rev-vdW-DF2 gives BN [P63/mmc] (started as NiAs type) a structural energy difference relative to the P63/mmc form of 1763 meV/atom.